When InGaP$_{2}$ (P3m1, trigonal) (-1.6% biaxial strain in the (0001) plane) is calculated with GFN1-xTB (tight binding), the strain energy per atom is 5.686 meV atom⁻¹ and the mean in-plane stress σ$_{∥}$ (positive = tensile) is -2.407 GPa.